amorphous Si₃N₄ film surface with NH₂ and NH site densities of 4.3 and 4.3 nm⁻², respectively, reaction Hhfac → hfac* + H* (by O-H scission, opening one of the surface's Si-N bonds; Hhfac = hexafluoroacetylacetone (enol)), simulation cell cross-section 1.16 nm² by optB88-vdW//r2SCAN+rVV10 (remark: r2SCAN+rVV10 missed its lab check on barriers; its edge-sharing tetrahedra may be unusually reactive; one patch of a glass that a learned potential made; the slab has a lower form) => barrier height measured from the adsorbed state 0.14 eV, ΔETS (vs. separated reactants) -0.83 eV, highest energy barrier from a minimum lying on the path itself 0.43 eV
2×1 reconstruction of the clean Si(001) surface, reaction SiH2(g) → SiH2* (addition to dangling bonds; the Si atom bridges the two sites) at neighbouring atoms of two dimers in one row (bare Si and bare Si), periodic surface cell, 2.36 nm² by RPBE//r2SCAN+rVV10 (remark: r2SCAN+rVV10 missed its lab check on barriers; a lower path may exist; a state with two lone dangling bonds may have a lower, spin-polarized form) => ΔE‡ (from the adsorbed state) 1.05 eV, barrier for the reverse reaction 0.84 eV
hydroxylated (101) surface of α-cristobalite SiO₂, 4.9 OH nm⁻², all single silanols, reaction O-AlMe(OiPr)* + O3 → O-AlMe(OCMe2-OOOH)* (oxidant's insertion; following O-H* + AlMe2(OiPr) → O-AlMe(OiPr)* + CH4; the grafted Al is bonded to one O and one OH of the surface), periodic surface cell, 1.63 nm² by HSE06-D3(BJ)//r2SCAN+rVV10 (remark: not checked against measurements; a lower path may exist; a spin crossing wasn't calculated; one determinant describes ozone poorly; the saddle covers only part of the step) => ΔE‡ (from the adsorbed state) 0.60 eV, relative energy of the transition state (zero = separated reactants) 0.31 eV
H-covered Si(001)-2×1, reaction Si3H8(g) + H* → SiH3* + Si2H6(g) (exchange with a surface group; the molecule's Si atom gives one of its own H atoms to the leaving group, and takes the surface's) at a surface Ge atom next to Si, periodic surface cell, 2.36 nm² by HSE06-D3(BJ)//r2SCAN+rVV10 (remark: not checked against measurements) => ΔE‡ (from the adsorbed state) 1.75 eV, relative energy of the transition state (zero = separated reactants) 1.12 eV, energy barrier of the reverse surface reaction, from adsorbed products 2.04 eV, effective energy barrier including the desorption step (largest climb from any state to any later state) 1.75 eV
Ge(100)-(2×1), with one H on each dimer atom, etch step (*Ge)2(*GeH)GeF + HF(g) + NH3(g) → (*Ge)(*GeH)GeF2 + *GeH + NH3(g) (HF breaking the Ge-Ge back bond, with NH3 as the proton's relay), 1.28 nm² cell by HSE06-D3(BJ)//r2SCAN+rVV10 (remark: r2SCAN+rVV10 missed its lab check on barriers; a higher saddle may lie on the way; the saddle covers only a later part of the step) => barrier height ΔE‡ above the adsorbed pre-reaction complex 1.65 eV, transition state energy ETS referenced to the free reactants 0.52 eV